Computed values

Within r²SCAN+rVV10, a Si atom (in C5H13OSi; bonded to O and 2 C, and to O of the surface) of the adsorbed product of the step O-SiMe2(NMe2)* + iPrOH → O-SiMe2(OiPr)* + HNMe2 (earlier: SiMe2(NMe2)2 binds at O-H and loses NMe2 as HNMe2) on α-cristobalite SiO2(101) with 4.9 single silanols per nm² (coverage 0.61 per nm²) (remark: the product may have lower forms) is found to have a bond length Si-O of 1.68 Å, a bond length Si-C of 1.85 Å, a bond length Si-O (to the surface) of 1.62 Å and a height above the adsorbate-free surface's top heavy atom of 1.6 Å.